First-principles data

## tetragonal BaCuAlSi<sub>2</sub> (I-4m2, tetragonal), +1.6% uniaxial strain along [001]
DFT (r2SCAN) results
average transverse strain: -0.443 %

## tetragonal Zn<sub>4</sub>SSe<sub>2</sub>Te (I-42m, tetragonal), -2% uniaxial strain along [001]
DFT (r2SCAN) results
average transverse strain: 0.751 %

## 2H-WSe<sub>2</sub> (P6<sub>3</sub>/mmc, hexagonal), +0.5% uniaxial strain along [11-20]
r²SCAN+D3(BJ) results
average transverse strain: -0.097 %

## β-Sn (I4<sub>1</sub>/amd, tetragonal), -1.5% uniaxial strain along [110]
DFT (r2SCAN) results
average transverse strain: 0.429 %

## hexagonal NiSn (P6<sub>3</sub>/mmc, hexagonal), -0.75% uniaxial strain along [0001]
DFT (r2SCAN) results
average transverse strain: 0.244 %

## tetragonal Si<sub>4</sub>C<sub>3</sub>Ge (I-42m, tetragonal), +0.5% uniaxial strain along [110]
hybrid DFT (HSE06) results
average transverse strain: -0.087 %

## rhombohedral MgAl<sub>2</sub>TiO<sub>6</sub> (R3, rhombohedral), -1.2% uniaxial strain along [0001]
hybrid DFT (HSE06) results
average transverse strain: 0.234 %

## rhombohedral Sn<sub>2</sub>Ge<sub>3</sub>SiN<sub>8</sub> (R3m, rhombohedral), +0.75% uniaxial strain along [0001]
DFT (r2SCAN) results
average transverse strain: -0.131 %

## tetragonal Y<sub>2</sub>ZnIn (P4/mmm, tetragonal), +2.4% uniaxial strain along [001]
DFT (r2SCAN) results
average transverse strain: -0.886 %

## chalcopyrite CuGaTe<sub>2</sub>, -1.5% uniaxial strain along [110]
hybrid DFT (HSE06) results
average transverse strain: 0.400 %

## layered hexagonal MgMoN<sub>2</sub>, -2% uniaxial strain along [0001]
DFT (r2SCAN) results
average transverse strain: 0.261 %

## CdI2-type VI<sub>2</sub> (P-3m1, trigonal), +1.5% uniaxial strain along [1-100]
HSE06+D3 results
average transverse strain: -0.397 %

## Cu2ZrP2 (P-3m1), +3% uniaxial strain along [0001]
DFT (r2SCAN) results
average transverse strain: -0.712 %

## TiNbO4 (I-4m2), -2% uniaxial strain along [001]
DFT (PBEsol) results
average transverse strain: 0.482 %

## tetragonal Sr<sub>2</sub>FeO<sub>2</sub>F<sub>2</sub> (I4/mmm, tetragonal), -1.2% uniaxial strain along [110]
DFT (r2SCAN) results
average transverse strain: 0.281 %

## rhombohedral ZnIn<sub>2</sub>TiO<sub>6</sub> (R3, rhombohedral), -1.5% uniaxial strain along [0001]
DFT (r2SCAN) results
average transverse strain: 0.264 %

## monoclinic CaClI (C2/m, monoclinic), +3% uniaxial strain along [001]
HSE06+D3 results
average transverse strain: -0.641 %

## rhombohedral In<sub>3</sub>AlPAs<sub>3</sub> (R3m, rhombohedral), -3% uniaxial strain along [1-100]
hybrid DFT (HSE06) results
average transverse strain: 0.816 %

## rhombohedral PbSnTe<sub>2</sub> (R3m, rhombohedral), +1.2% uniaxial strain along [1-100]
hybrid DFT (HSE06) results
average transverse strain: -0.393 %

## rhombohedral LiAuH<sub>2</sub> (R-3m, rhombohedral), +3% uniaxial strain along [0001]
DFT (r2SCAN) results
average transverse strain: -0.630 %

## δ′-NbN (P63/mmc), -1.5% uniaxial strain along [1-100]
DFT (r2SCAN) results
average transverse strain: 0.375 %

## tetragonal ordered Sr<sub>0.75</sub>Ca<sub>0.25</sub>Br<sub>2</sub> (I4/mmm, tetragonal), +3% uniaxial strain along [001]
hybrid DFT (HSE06) results
average transverse strain: -0.492 %

## hexagonal ScAl<sub>2</sub>N<sub>3</sub> (P-6m2, hexagonal), +1.5% uniaxial strain along [1-100]
hybrid DFT (HSE06) results
average transverse strain: -0.529 %

## trigonal InGaAlAs<sub>3</sub> (P3m1, trigonal), +1.5% uniaxial strain along [0001]
DFT (r2SCAN) results
average transverse strain: -0.300 %